Computed values

[r²SCAN with a full core hole] InGaZnO4 in the amorphous phase, O atom (neighbours Ga at 1.85 Å (which has 4 O), Ga at 1.86 Å (4 O), In at 2.13 Å (4 O); 2.95 Å from the defect) at an O vacancy (charge 0; the missing O was bonded to 3 In and 1 Ga; nearest metals In at 1.5 Å, In at 2.1 Å, Ga at 2.5 Å, In at 2.8 Å and Ga at 3.5 Å), 1 eV broadening, energy scale calibrated to ZnO's measured peak (remark: such values missed their lab check; a learned potential made the glass): O K-edge absorption onset at a cross section of 0.25 Mb = 532.35 eV, E_centroid (O K-edge XAS, 528–548 eV) = 538.80 eV, photon energy of the 1st of 4 absorption maxima at the oxygen K edge = 534.4 eV, E_peak (O K-edge XAS, 2nd of 4 peaks) = 537.3 eV, O K-edge photoabsorption peak location (no. 3 of 4) = 542.3 eV, O K-edge XAS peak position (4th of 4 peaks) = 546.1 eV
[r²SCAN with half a core hole] a-In–Ga–Zn–O with cation ratio In:Ga:Zn = 5:1:6, O atom (neighbours Ga at 1.83 Å (which has 4 O), Zn at 2.05 Å (4 O), Zn at 2.08 Å (5 O), In at 2.25 Å (6 O)), defect-free, quenched sample 2, 1 eV broadening, energy scale calibrated to ZnO's measured peak (remark: such values missed their lab check; a learned potential made the glass): O K-edge absorption onset at a cross section of 0.25 Mb = 532.40 eV, E_centroid (O K-edge XAS, 528–548 eV) = 538.78 eV, photon energy of the 1st of 2 absorption maxima at the oxygen K edge = 535.2 eV, E_peak (O K-edge XAS, 2nd of 2 peaks) = 537.7 eV